First-principles data

Crystal; System; Method; Remark; Result
substitutional Al at the W site 5.1 Å below the Si-terminated (112) surface of tetragonal WSi2; -; r2SCAN+rVV10 on rescaled rev-vdW-DF2 geometries; the same calculation in rev-vdW-DF2 missed its lab check on pure metals; substitution energy (Al taken from solid Al, W returned to solid W) 2.46 eV
reaction Ru(C6H6)(chd)* → Ru(cyclo[CH2CHCHCHCHCH])(C6H6)* + H* on Ru(0001) precovered with 10.1 H per nm²; 1.59 nm² cell, chd: 1,3-cyclohexadiene; rev-vdW-DF2; the search may have missed a lower arrangement of the layer; "C-H distance in the transition state (breaking bond) 1.60 Å; magnitude of the transition state's imaginary frequency (rigid slab) 875 cm-1; net Bader charge on the adsorbate in the transition state -0.01 e; zero-point correction to the forward barrier -0.14 eV"
bare Mo(110); inhibitor layer of isopropanol (bound by iPrOH → C3H7O* + ½ H2), 1.54 nm² cell, 0.7 molecules per nm²; r2SCAN+rVV10; -; work function 4.23 eV
Y/H co-substituted polar orthorhombic Hf0.5Zr0.5O2, Y at 3.12% of the cation sublattice and H at 1.56% of the anion sublattice; cell and ions relaxed to zero stress, single Zr16Hf15YO63H SQS cell; DFT-HSE06; not checked against measurements; "lattice constant a 5.260 Å; lattice constant b 5.053 Å; lattice constant c 5.082 Å"
electron-impact dissociative attachment of TaCl3Br gas forming TaCl3 and Br⁻; -; PBE0-D3(BJ)//ωB97X-D3(BJ); "not checked against measurements; a ground state's spin is unsure"; thermochemical threshold energy at 0 K 0.50 eV
gaseous In(NMe3); name: (trimethylamine)indium; ωB97M-V//ωB97X-D3(BJ); -; ground-state spin multiplicity 2
abstraction reaction Al(CH3)2Cl + OH → Al(CH2)(CH3)Cl + H2O in the gas phase; -; ωB97X-D3(BJ); -; "C-H distance (reacting bond in the first reactant) 1.10 Å; C-H Mayer bond order (reacting bond in the first reactant) 0.93; Hirshfeld charge on the Al in the first reactant 0.58 e; Hirshfeld charge on the C at the reaction site in the first reactant -0.31 e"
adsorbate-free Cu(111); one impact of a neutral 35 eV Ar atom, incident along the normal, on a line that passes 0.71 Å from Cu at the top and 1.90 Å from Cu at the top, slab at 0 K; r2SCAN molecular dynamics; "not checked against measurements; one trajectory, not a mean"; "kinetic energy of the reflected Ar 5.84 eV; share of its energy that the reflected Ar keeps 16.7 %; exit angle of the reflected Ar (from the normal) 26 degrees; scattering angle of the reflected Ar (from its incident direction) 154 degrees"